DFT results

Ta5B6 (Cmmm, No. 65), r2SCAN structure, axes a < c < b by LAK + Boltzmann transport with a constant relaxation time (remark: the same calculation in r2SCAN missed its lab check on Hall coefficients for a constant mean free path) -> normal Hall coefficient at 295 K (low field along a, negative for n-type conduction) -6.37 ×10⁻¹⁰ m³/C, ordinary RH (B ∥ b, B → 0, 295 K) -2.80 ×10⁻¹⁰ m³/C, ordinary part of the weak-field Hall coefficient at 295 K for H//c (RH < 0 if electron-like) -1.16 ×10⁻¹⁰ m³/C, 295 K ordinary Hall coeff. (low field, avg. over directions, − for electrons, + for holes) -3.44 ×10⁻¹⁰ m³/C
perovskite-phase SrHfO3, (001) film at +2% biaxial strain, space group Pnma, pseudocubic axes a ≤ b by PBEsol on r2SCAN+rVV10 geometries (remark: not checked against measurements) -> mean Born effective charge Z*aa of O -2.73 e, mean oxygen dynamical effective charge along the b axis -2.73 e, site-averaged BEC of O along c -2.75 e
GaH(NH2) → GaH + NH2 (gas phase) by ωB97M-V//ωB97X-D3(BJ) (remark: not checked against measurements) -> dissociation energy at 0 K 2.11 eV
film of HfO2 on nitrided-SiO2/Si(001), mean line of the regular O atoms inside the amorphous SiO2 on the channel's lower face in a stack by PBEsol ΔSCF on HSE06 geometries (remark: one small model of the interface; includes this model's interface dipole) -> O 1s binding energy minus its mean inside the amorphous SiO2 on the top side of the channel 0.29 eV
reaction Ni(CO)(PF3)(g) + e⁻ → Ni(PF3)(g) + CO⁺(g) + 2e⁻ by B2GP-PLYP-D3(BJ)//ωB97X-D3(BJ) (remark: not checked against measurements) -> thermochemical threshold at 0 K 16.16 eV
gas-phase ligand exchange Ru(C2H5)Cp(CO)2 + AlH3 → RuH(C2H5)(CO)2 + AlH2Cp by transition-state theory with Eckart tunneling on PW6B95-D3(BJ)//ωB97X-D3(BJ) (remark: not checked against measurements) -> common logarithm of the high-pressure limiting rate coefficient in cm³ molecule⁻¹ s⁻¹ at 100 °C -20.1, common logarithm of the high-pressure limiting rate coefficient in cm³ molecule⁻¹ s⁻¹ at 200 °C -18.5, common logarithm of the high-pressure limiting rate coefficient in cm³ molecule⁻¹ s⁻¹ at 300 °C -17.6, common logarithm of the high-pressure limiting rate coefficient in cm³ molecule⁻¹ s⁻¹ at 400 °C -17.0
non-crystalline In–Ga–Zn oxide with [In]:[Ga]:[Zn] = 2:1:3, In atom (neighbours O at 2.08, 2.10, 2.14, 2.19 and 2.20 Å; nearest metal In at 3.13 Å; 2.27 Å from the defect) at an O vacancy (charge +1; the missing O was bonded to 2 In and 1 Zn; nearest metals In at 2.1 Å, In at 2.3 Å, Zn at 2.3 Å, In at 3.0 Å and In at 3.2 Å) by HSE06 on r2SCAN geometries (remark: a learned potential made the glass; this form is never the stable one in HSE06) -> integrated s spin density within the atom's PAW sphere 0.003 electrons, α minus β p-electron population in the atom's PAW sphere 0.004 electrons, d-orbital spin population in the atom's PAW sphere 0.004 electrons
RhCp adsorbed on Rh(211) by rev-vdW-DF2 -> shortest bond between an Rh atom of the adsorbate and an Rh atom of the surface 2.54 angstrom, nearest-neighbour C_ads–Rh_surf distance 2.19 angstrom, rhodium–carbon bond length in the adsorbate 2.10 angstrom, maximum C-C bond length within the adsorbate 1.48 angstrom
Si on W's site in amorphous W2N, mean over sites by PBEsol on r2SCAN geometries (remark: not checked against measurements; a learned potential made the glass; some hops differ from the host atom's; sites were chosen for an easy hop of the host's atom) -> dopant–vacancy pair binding energy, adjacent W vacancy, positive if attractive 0.01 eV
isolated neutral Ti–Y atom pair, lowest electronic state found, spin-unrestricted by scalar-relativistic r2SCAN (remark: spin-contaminated, so the true ground state's may differ) -> 2M_S at R = 2.2 Å 5
amorphous InGaZnO4, O atom (neighbours Ga at 1.83 Å (which has 4 O), In at 2.12 Å (5 O), In at 2.15 Å (5 O); 4.0 Å from the defect) at an O vacancy holding one H (charge +1; as H on metal; the missing O was bonded to 3 In; nearest metals In at 2.0 Å, In at 2.1 Å, In at 2.3 Å, Zn at 3.1 Å and In at 3.1 Å) by r2SCAN ΔSCF (remark: not checked against measurements; a learned potential made the glass; without the cell's charged background, about 0.2 eV higher per unit of positive charge) -> O 1s core-level shift (CLS) from the mean O binding energy in the pristine film -0.17 eV
trinickel boride (Ni3B) (Pnma, No. 62), r2SCAN structure, axes c < a < b by hybrid DFT (HSE06) -> (ρ₀λ)_a, constant mean free path 15.4 ×10⁻¹⁶ Ω m², ρ₀λ product along b (constant mean free path approximation) 8.66 ×10⁻¹⁶ Ω m², product of bulk resistivity and electron mean free path for current along c, with constant mean free path 9.54 ×10⁻¹⁶ Ω m², resistivity-mean free path product ρλ in the constant-λ approximation (from the orientationally averaged conductivity) 10.5 ×10⁻¹⁶ Ω m²